We ran GGA-PBEsol on GaAlNSb (space group Pmm2) and found that its V/N is 18.2 Å³/atom.

When AlGaInSb₃ (space group Imm2) (+2% biaxial strain in the (100) plane) is calculated with GGA-PBEsol, the strain energy per atom is 7.261 meV/atom and the mean in-plane stress σ_∥ (positive = tensile) is 1.820 GPa.

We ran GGA-PBE on CuAu₂Zr₆ (space group C2/m) and found that its V/N is 20.8 Å³/atom.

We ran r²SCAN on TaC (space group F-43m) and found that its electronic DOS in a window of about ±0.2 eV centered on the Fermi energy is 0.322 states/eV per atom and its avg. Fermi velocity v_F is 7.565 10⁵ m/s.